Ti5Fe3 (Cmmm) was studied in r2SCAN, where its lowest zone-center optical phonon frequency (negative if imaginary) equals 141.8 cm-1.